* α-cristobalite SiO2(101) with 4.9 single silanols per nm², reaction O-H* + SiH2(NEt2)2 → O-SiH(NEt2)2* + H2 (first ligand exchange), 1.63 nm² cell: HSE06-D3(BJ)//r²SCAN+rVV10 calculated HOMO–LUMO gap of the thin slab before reaction (including surface states) 7.75 eV, energy of the slab's highest occupied state with respect to vacuum prior to reaction -9.20 eV, vacuum-referenced LUMO level of the slab prior to the reaction -1.44 eV, calculated HOMO–LUMO gap of the thin slab at the TS (including surface states) 4.89 eV, calculated thin-slab Eg including surface states after reaction and desorption of any gaseous byproduct 4.98 eV, E_HOMO − E_vac of the slab after the reaction step with any gaseous product removed -5.84 eV
* H/Si0.5Ge0.5(100)-(2×1) at a coverage of one H on each dimer atom, etch step (*Si)SiF3 + HF(g) + H2O(g) → *SiH + H2O(g) + SiF4(g) (HF breaking the last Si-Si back bond, with H2O as the proton's relay; once the site has reacted with 2 HF), 1.22 nm² cell, at the silicon atom that initially has bonds of 1.58, 1.59 and 1.59 Å to fluorine and 2.33 Å to silicon and loses the 2.33 Å bond: HSE06-D3(BJ)//r²SCAN+rVV10 (remark: its k-points omit Γ, so the gap may be too wide; may include the relief of strain in an etched pit; one random arrangement of the alloy) calculated Eg (thin slab with surface states, after the step, any gaseous product desorbed) 2.23 eV, E_HOMO − E_vac of the slab (after the step, any gaseous product desorbed) -5.30 eV, lowest unoccupied energy level of the slab relative to vacuum after the reaction step and removal of any gaseous product -3.07 eV
* Si(100)-(2×1), with one I on each dimer atom, etch step (*Si)2(*SiI)SiI + I2(g) → (*Si)(*SiI)SiI2 + *SiI (I2 breaking the Si-Si back bond), 1.18 nm² cell: HSE06-D3(BJ)//r²SCAN+rVV10 (remark: a ligand bridges two atoms, which the equation doesn't show; includes the strain of a crowded layer; its k-points omit Γ, so the gap may be too wide) calculated band gap of the thin slab with adsorbed products, including surface states 1.50 eV
* hydroxylated monoclinic ZrO2(-111), with 2.3 terminal OH, 2.3 bridging OH and 2.3 H2O per nm², etch step *Zr + *OH + HF(g) → *Zr-F + H2O(g) (HF turning OH into H2O), lateral cell size: 1.33 nm²: HSE06-D3(BJ)//r²SCAN+rVV10 calculated HOMO–LUMO gap of the thin slab before the step, including surface states 5.58 eV, energy of the highest occupied state of the initial slab, referenced to vacuum -7.37 eV, E_LUMO − E_vac of the slab before reaction -1.79 eV, calculated Eg (thin slab with surface states, after the step, any gaseous product desorbed) 5.56 eV, E_HOMO − E_vac of the slab (after the step, any gaseous product desorbed) -7.39 eV, lowest unoccupied energy level of the slab relative to vacuum after the reaction step and removal of any gaseous product -1.84 eV
* fluorinated α-Al2O3(1-102), with 8.2 terminal F and 8.2 bridging F per nm², etch step *AlF3 + HCl(g) → *AlF3-Cl + H (on 1 O) (HCl splitting its H-Cl bond), lateral cell size: 1.22 nm²: HSE06-D3(BJ)//r²SCAN+rVV10 (remark: the surface is metastable, as it has a lower form) calculated HOMO–LUMO gap of the thin slab before the step, including surface states 7.52 eV, energy of the highest occupied state of the initial slab, referenced to vacuum -12.47 eV, E_LUMO − E_vac of the slab before reaction -4.95 eV
* hydroxylated monoclinic HfO2(-111), with 2.3 terminal OH and 2.3 bridging OH per nm², reaction O-H* + AlCl3 → O-AlCl2* + HCl (first ligand exchange), 1.31 nm² cell: r²SCAN+rVV10 (remark: other bonds change too; the saddle covers only part of the step; the saddle may be that of another motion) calculated HOMO–LUMO gap of the thin slab at the TS (including surface states) 4.64 eV
* germanium (100) surface in the 2×1 reconstruction with one hydrogen atom at each end of every dimer, etch step (*Ge)2(*GeH)GeH + NH3(g) → (*Ge)(*GeH)GeH(NH2) + *GeH (NH3 breaking the Ge-Ge back bond), lateral cell size: 1.28 nm²: HSE06-D3(BJ)//r²SCAN+rVV10 (remark: its k-points omit Γ, so the gap may be too wide) calculated HOMO–LUMO gap of the thin slab before the step, including surface states 1.75 eV, energy of the highest occupied state of the initial slab, referenced to vacuum -5.11 eV, E_LUMO − E_vac of the slab before reaction -3.36 eV, calculated HOMO–LUMO gap of the thin slab at the transition state, including surface states 1.67 eV, calculated band gap of the thin slab with adsorbed products, including surface states 1.79 eV
* fluorinated β-Ga2O3(010), with 2.9 terminal F and 8.7 bridging F per nm², etch step *GaF2 + HCl(g) → *GaF2-Cl + H (on 1 F) (HCl splitting its H-Cl bond), at a site with one Ga that starts bonded to F at 1.75, F at 1.99, O at 1.87, O at 1.87 and O at 2.05 Å, 1.37 nm² cell: r²SCAN+rVV10 (remark: the path only exchanges a proton, and ends with the molecule whole; the surface is metastable, as it has a lower form) calculated HOMO–LUMO gap of the thin slab at the transition state, including surface states 3.21 eV, calculated band gap of the thin slab with adsorbed products, including surface states 2.90 eV
* amorphous Si3N4 surface terminated with 4.3 NH2 and 4.3 NH per nm², etch step (*N)3SiF + HCl(g) → (*N)2SiClF + *NH (HCl breaking the Si-N back bond), attack on the 1.74 Å bond of the Si with pre-reaction bonds to F (1.61 Å) and N (1.74, 1.74, 1.75 Å), in a cell of 1.16 nm²: HSE06-D3(BJ)//r²SCAN+rVV10 (remark: its edge-sharing tetrahedra may be unusually reactive; one patch of a glass that a learned potential made; one site of one small amorphous model; the surface is metastable, as it has a lower form) calculated band gap of the thin slab with adsorbed products, including surface states 4.69 eV
* hydroxylated bixbyite In2O3(111), with 3.4 bridging OH per nm², etch step HF(g) → F (on 1 In) + H (on 1 O) (HF splitting its H-F bond, starting over In and O), lateral cell size: 1.78 nm²: HSE06-D3(BJ)//r²SCAN+rVV10 calculated HOMO–LUMO gap of the thin slab before the step, including surface states 2.70 eV, energy of the highest occupied state of the initial slab, referenced to vacuum -6.47 eV, E_LUMO − E_vac of the slab before reaction -3.77 eV, calculated band gap of the thin slab with adsorbed products, including surface states 2.67 eV
* (0001) face of 4H-SiC with one hydrogen atom bonded to every surface silicon atom, etch step (*C)3SiH + HF(g) + HF(g) → (*C)3SiF + HF(g) + H2(g) (HF replacing H, with a second HF as the proton's relay), lateral cell size: 0.98 nm²: HSE06-D3(BJ)//r²SCAN+rVV10 (remark: on the hexagonally stacked one of this polytype's two terraces) calculated HOMO–LUMO gap of the thin slab before the step, including surface states 3.44 eV, energy of the highest occupied state of the initial slab, referenced to vacuum -6.51 eV, E_LUMO − E_vac of the slab before reaction -3.07 eV, calculated HOMO–LUMO gap of the thin slab at the transition state, including surface states 3.39 eV, calculated Eg (thin slab with surface states, after the step, any gaseous product desorbed) 3.42 eV, E_HOMO − E_vac of the slab (after the step, any gaseous product desorbed) -6.71 eV
* H-covered Si(110), neutral Al atom on Si's site, 1.25 nm² cell: HSE06-D3(BJ)//r²SCAN+rVV10 (remark: its electronic state is in doubt; its k-points omit Γ, so the gap may be too wide) calculated gap of the thin slab with its surface states (with Al in the top atomic layer) 0.19 eV, highest occupied level of the slab (with Al in the top atomic layer, relative to vacuum) -5.56 eV, lowest unoccupied level of the slab (with Al in the top atomic layer, relative to vacuum) -5.37 eV, calculated gap of the thin slab with its surface states (with Al in the second atomic layer) 0.14 eV, highest occupied level of the slab (with Al in the second atomic layer, relative to vacuum) -5.39 eV, lowest unoccupied level of the slab (with Al in the second atomic layer, relative to vacuum) -5.25 eV